Computed values

HSE06 hybrid DFT gives the arsenic-nitrogen pair (As(N)–Nᵢ) in GaN (remark: As_N–N_i(+3) has rearranged away from the named sites) a pairing energy (As(N)¹⁺ + Nᵢ²⁺ -> (As(N)–Nᵢ)³⁺, positive if bound) of 1.62 eV. PBE0 gives the silicon-yttrium pair (Si(Zr)–Y(Zr)) in monoclinic ZrO₂ (remark: some electrons of Si_Zr–Y_Zr(-3) may be the host's own; some electrons of Si_Zr(-2) may be the host's own) a pairing energy (Si(Zr)²⁻ + Y(Zr)¹⁻ -> (Si(Zr)–Y(Zr))³⁻, positive if bound) of -0.13 eV.